Simulation summary

crystal & symmetry & case & theory & remark & result \\
\hline
an extra Na atom in amorphous GeSe & - & charge +1, mean over cells & DD-PBE0 on r²SCAN geometries & not checked against measurements; a learned potential made the glass & barrier to migrate 10 Å from its lowest site 0.74 eV \\
heavily cadmium-doped AlSb (F-43m, 1.1×10²¹ dopant atoms/cm³ on 6.25% of the aluminum sites) & - & neutral dopants in a periodic supercell, lattice constants fixed at the undoped r2SCAN+rVV10 values, without SOC & TASK on r²SCAN geometries & the same calculation in HSE06 missed its lab check & calculated change in the band gap on doping (between the host-like band edges) -0.091 eV \\
bare Pd(111) & - & C atom (bonded to 3 F and C; one of 2 alike) of intact adsorbed hexafluoroacetylacetone (enol), coverage 0.95 per nm² & r²SCAN+rVV10 & - & shortest bond length C-F 1.34 Å; longest bond length C-F 1.35 Å; bond length C-C 1.53 Å; height above the adsorbate-free surface's top heavy atom 3.0 Å \\
a Si vacancy near the interface of SiO2 on 4H-SiC(1-100) & - & 2.8 Å into the 4H-SiC from interface 1, at a site bonded to 4 C & TASK & one site in one model; shallow levels aren't counted; the defect moves or rebonds away from this site & stable charge with the Fermi level at the VBM of 4H-SiC 2 e; stable charge with the Fermi level at the CBM of 4H-SiC -3 e \\
α-Al2O3 & R-3c & chromium at the aluminum position (Cr_Al), charge -1, spin 2, about C1 symmetry, nucleus: O with 3 Al at 1.80 to 1.92 Å and 1 Cr at 2.20 Å, 2.2 Å from the atom with the most spin & HSE & - & isotropic ¹⁷O hyperfine coupling a -12.2 MHz; axial ¹⁷O hyperfine coupling b (A∥ = a + 2b) -1.54 MHz; quadrupole coupling eQVzz/h of ¹⁷O 2.88 MHz; field-gradient asymmetry η 0.65; net spin on the atom (in its Voronoi cell) 0.055 electrons; net s spin on the atom (in its PAW sphere) 0.005 electrons \\
amorphous In-Ga-Zn-O (In:Ga:Zn = 1:2:1) & - & In atom (bonded to 5 O and 1 H; to 5 O without the defect; 2.00 Å from the defect) at an O vacancy holding one H (charge +1; as H on metal; the missing O was bonded to 1 In and 2 Ga; nearest metals Ga at 1.9 Å, In at 2.1 Å, Ga at 2.4 Å, Zn at 2.8 Å and In at 3.6 Å) & LAK on r²SCAN geometries & such values missed their lab check, which had only other elements; a learned potential made the glass & quadrupole coupling C_Q of ¹¹⁵In -313 MHz \\
Ga vacancy near the SiO2/Al0.25Ga0.75N interface, polar faces & - & depth 3.9 Å in Al0.25Ga0.75N, interface 2 = N-polar (000-1) Al0.25Ga0.75N meeting SiO2, 4 N nearest neighbours & TASK & one site in one model; a metastable level in HSE06; the defect moves or rebonds away from this site; a broken-symmetry spin state; the same calculation in HSE06 missed its lab check & transition level above valence band of Al0.25Ga0.75N (+2/+1) 0.96 eV \\
encounter complex for gas-phase conversion of Ta(CH3)3Cl2 and Zn(C2H5)2 into Ta(C2H5)(CH3)2Cl2 and Zn(C2H5)(CH3) by ligand exchange & - & singlet spin state & ωB97M-V//ωB97X-D3(BJ) & not checked against measurements & enthalpy at 298 K relative to the separated reactants -14.1 kJ/mol \\